{"compound": "La8PdSn2", "space_group": "C2/m, no. 12", "system": "(001) surface, 12.9-Å-thick slab", "method": "r2SCAN", "surface formation energy [J/m²]": 0.93}
{"compound": "LaCuAuGe2", "space_group": "I-4m2", "system": "(100) surface, 10.7 Å film", "method": "HSE06", "remark": "doubtful: it includes the strain energy of another functional's geometry", "surface formation energy [J/m²]": 1.27}
{"compound": "MgLaIrGe2", "space_group": "I-4m2, no. 119", "system": "(100) surface, 6.2-Å-thick slab", "method": "r²SCAN+SOC", "remark": "doubtful: it includes the strain energy of another functional's geometry", "surface formation energy [J/m²]": 1.39}
{"compound": "ZrPd2Ag", "space_group": "P4/mmm", "system": "(110) surface, 7.3 Å film", "method": "r2SCAN", "surface formation energy [J/m²]": 1.38}